First-principles data

r²SCAN-D4//ωB97X-D3(BJ) predicts that gaseous AsCl2(NHtBu) (name: (tert-butylamino)dichloroarsine) (remark: not checked against measurements) has a vertical ionization energy of 8.99 eV, an adiabatic electron affinity of 1.43 eV and an anion vertical detachment energy of 2.87 eV.
optB88-vdW//rev-vdW-DF2 predicts that the elementary step CHC* + * → CH* + C* on Ir(111) (remark: the same calculation in rev-vdW-DF2 missed its lab check) has an activation barrier from the adsorbed reactant of 0.74 eV.
optB88-vdW//rev-vdW-DF2 gives Al(C2H5)3* → Al(C2H5)2* + C2H5* on Al/Ni-terminated NiAl(110) (remark: this method puts whole depositions too far uphill) a reaction energy (each species adsorbed separately) of -0.11 eV.
r²SCAN-D4//ωB97X-D3(BJ) gives the gas-phase dissociative electron attachment e⁻ + MoO(OMe)2 → MoO(OMe) + OCH3⁻ (remark: not checked against measurements; a ground state's spin is unsure) a thermochemical threshold energy at 0 K of 2.22 eV.
DFT-LDA gives wurtzite AlN with 41.7% Sc on the cation sublattice ((0001) film at +1% biaxial strain, one quasi-random Al28Sc20N48 cell, uniform polarization reversal through the layered hexagonal structure) (remark: not checked against measurements) a switching barrier of 52.7 meV per formula unit and an energy of the reversed state relative to the start, with the dopants left in place of -2.0 meV per formula unit.
r²SCAN+rVV10 + harmonic transition-state theory on rescaled r²SCAN geometries and vibrations predicts that F migration by the interstitial mechanism in RhAl (space group Pm-3m) (remark: not checked against measurements; most of the impurity would be trapped at vacancies, so a measured diffusivity would be lower) has a log10 of the diffusivity in m²/s (100 °C) of -14.9, a log10 of the diffusivity in m²/s (400 °C) of -11.2, a log10 of the diffusivity in m²/s (800 °C) of -9.4, an activation energy of diffusion (Arrhenius slope at 400 °C) of 0.62 eV and a log10 of the diffusion prefactor D0 in m²/s (400 °C) of -6.5.
r²SCAN (VASP) gives O_Si at the ISF on the (111) plane in elemental silicon (space group Fd-3m) (charge 0) a Bader charge of O (on the site nearest the fault plane) of -1.7 e, a shortest O-Si distance (on the site nearest the fault plane) of 1.693 Å, a displacement of O off its site (on the site nearest the fault plane) of 0.98 Å, a Bader charge of O (far from the fault) of -1.7 e, a shortest O-Si distance (far from the fault) of 1.689 Å and a displacement of O off its site (far from the fault) of 1.05 Å.
r2SCAN meta-GGA predicts that Ru at the Σ3 (112)[1-10] symmetric tilt grain boundary of bcc Mo (substituting for Mo 1.4 Å from the boundary plane, one solute atom per 0.73 nm²) (remark: this method missed its lab check) has a segregation energy from a substitutional site in bulk Mo (negative if bound) of -0.43 eV.
ωB97M-V predicts that the gas-phase reaction Pb(OiPr)4 → Pb(OH)(OiPr)3 + propene has a magnitude of the transition state's imaginary frequency of 1820 cm-1, a C-H distance in the transition state (breaking bond) of 1.344 Å, a O-C distance in the transition state (breaking bond) of 1.980 Å and a O-H distance in the transition state (forming bond) of 1.303 Å.
r²SCAN+rVV10 predicts that a single Mo adatom on W(110) with Ir in a quarter of its top layer (remark: not checked against measurements; the added element's arrangement is assumed) has a hopping diffusion barrier in the easiest direction of 1.275 eV.
HISS gives Rh on Hf's site in monoclinic HfO2 (space group P21/c) (net spin 3 μB at charge +2 and 2 μB at charge +1) (remark: the same atoms are lower as another defect; the spin is unsure; a lower electronic state was found; the host also self-traps holes; such values missed their lab check) a vertical photoionization energy (hole release from charge +2) of 2.13 eV.
RPBE ΔSCF on r²SCAN+rVV10 geometries predicts that a surface Cu atom (bonded to 9 Cu, and to Si of the adsorbate; level with the adsorbate-free surface's top heavy atom; Cu-Cu 2.50 to 2.59 Å, Cu-adsorbate Si 2.57 Å) beside reacted SiH3(NiPr2) (split into C6H16NSi (on Cu) and H (on Cu)) on bare Cu(111) (coverage 1.14 per nm²) (remark: its lab check passed, but had no case like this; other products may be lower) has a core-level Cu 2p3/2 binding energy (from the Fermi level, calibrated to one measured line) of 932.75 eV and a core-level Cu 2p3/2 binding-energy shift (relative to the substrate's own line) of -0.06 eV.